{"formula": "Ca6SeTe4S", "sg": "C2/m, monoclinic", "xc": "DFT-r2SCAN", "aggregate shear-wave velocity VS [km/s]": 2.724, "Debye characteristic temperature from elastic data [K]": 289.2}
{"formula": "L12 titanium trialuminide(111) surface", "sg": "Pm-3m, cubic", "case": "11.4 Å film", "xc": "DFT-r2SCAN", "D(E) averaged from about 0.2 eV below to about 0.2 eV above EF [states/eV per atom]": 0.343}
{"formula": "Pd8Zn2As", "sg": "Immm", "case": "neutral Zn-on-Pd antisite (next to 8 Pd and 4 Zn), 33-atom cell, from the pure elements", "xc": "DFT-r2SCAN", "E_form [eV]": -0.74}
{"formula": "Cu3AsSe4", "sg": "I-42m", "case": "Ta substituting for Cu (site 2 of 2), 1 in 15", "xc": "DFT-PBEsol", "substitution energy [eV]": -0.25}
{"formula": "Hf5Zr2C7", "sg": "I4/mmm, tetragonal", "case": "point defect N_C (next to 2 Hf and 4 Zr), 7.14% N", "xc": "DFT-HSE06", "D(E) averaged from about 0.4 eV below to about 0.4 eV above EF [states/eV per atom]": 0.100}
{"formula": "MgZn4S4Se(100) surface", "sg": "Imm2, orthorhombic", "case": "3.9 Å film", "xc": "HSEsol", "theoretical min. direct gap [eV]": 3.671}
{"formula": "Na2ScSbTe4", "sg": "P2/m, monoclinic", "case": "point defect Pb_Sb, 1 in 4", "xc": "DFT-r2SCAN", "substitution energy [eV]": -0.23}
{"formula": "LaScBi2O6", "sg": "R3, rhombohedral", "case": "point defect Cd_Bi (site 2 of 2), 1 in 6", "xc": "DFT-HSE06", "remark": "doubtful: it includes the strain energy of another functional's geometry", "substitution energy [eV]": 1.27}
{"formula": "Rb2MnBr4", "sg": "I4/mmm", "case": "Se substituting for Br (next to 1 Mn), 1 in 16", "xc": "DFT-HSE06", "net spin magnetisation per cell [Bohr magnetons]": 1, "highest spin magnetic moment among all atomic sites [Bohr magnetons]": 4.629}
{"formula": "MnCoPt6", "sg": "P4/mmm, tetragonal", "case": "neutral point defect V_Pt (next to 4 Mn and 8 Pt), 32-atom cell", "xc": "DFT-r2SCAN", "remark": "not the ground state", "D(E) averaged from about 0.4 eV below to about 0.4 eV above EF [states/eV per atom]": 0.749, "spin polarization ratio near the Fermi energy [%]": -5.14, "highest spin magnetic moment among all atomic sites [Bohr magnetons]": 4.200}
{"formula": "cobalt distannide (CoSn2)", "sg": "I4/mcm, tetragonal", "case": "(100) surface plane, 6.3 Å film", "xc": "DFT-r2SCAN", "E_vac − EF [eV]": 4.25}
{"formula": "SrLaSi3", "sg": "Cmcm, orthorhombic", "xc": "DFT-PBEsol", "E_form [eV/atom]": -0.63}
{"formula": "damiaoite (PtIn2)", "case": "point defect Na_In, 1 in 16", "xc": "PET-OMat-S (machine-learned potential)", "substitution energy [eV]": 0.42}
{"formula": "Y8Ge5S", "sg": "I-4, tetragonal", "case": "point defect Sb_Ge (site 2 of 2), 1 in 10", "xc": "HSEsol", "remark": "doubtful: the cells may differ in a second way, such as a distortion that only some of them made, so their differences needn't come from the stated change", "D(E) averaged from about 0.4 eV below to about 0.4 eV above EF [states/eV per atom]": 0.563}
{"formula": "Mg2PbMnO6", "sg": "R3, rhombohedral", "case": "point defect Sb_Pb, 1 in 4", "xc": "r2SCAN+rVV10", "net spin magnetisation per cell [Bohr magnetons]": 13, "highest spin magnetic moment among all atomic sites [Bohr magnetons]": 2.916}
{"formula": "Cd2Zn3S4Se", "sg": "I-4m2, tetragonal", "xc": "DFT-PBEsol", "mean atomic volume [Å³ per atom]": 22.0}